Ta4Ir5Sb5 (I-4) by r2SCAN (remark: signs depend on the cell's orientation) → electro-optic tensor element r41 0.39 pm/V, electro-optic tensor element r63 0.36 pm/V, electro-optic tensor element r51 -0.28 pm/V, electro-optic tensor element r13 -0.23 pm/V
Ba₅As₂O₂ (Ima2) by r2SCAN and r2SCAN+rVV10 (remark: signs depend on the cell's orientation) → electro-optic tensor element r23 3.24 pm/V, electro-optic tensor element r51 1.94 pm/V, electro-optic tensor element r33 -1.61 pm/V, electro-optic tensor element r42 0.48 pm/V, electro-optic tensor element r13 0.36 pm/V
indium sulphide (In₂S₃) (Imm2) by r2SCAN and r2SCAN+rVV10 (remark: signs depend on the cell's orientation) → electro-optic tensor element r51 16.1 pm/V, electro-optic tensor element r13 3.65 pm/V, electro-optic tensor element r23 -3.15 pm/V, electro-optic tensor element r42 -3.08 pm/V, electro-optic tensor element r33 0.83 pm/V
Al₁₁O₁₅N (P1) by r2SCAN (remark: signs depend on the cell's orientation) → electro-optic tensor element r42 -0.03 pm/V, electro-optic tensor element r11 0.03 pm/V, electro-optic tensor element r32 0.03 pm/V, electro-optic tensor element r62 -0.03 pm/V, electro-optic tensor element r21 -0.02 pm/V, electro-optic tensor element r53 0.02 pm/V